formula & theory & remark & thermochemical threshold energy at 0 K [eV] \\
\hline
ion-pair production in the gas phase (e + TaCl$_{5}$(OH$_{2}$) → TaCl$_{4}$(OH$_{2}$)⁺ + Cl⁻ + e) & PBE0-D3(BJ)//ωB97X-D3(BJ) & not checked against measurements & 6.93 \\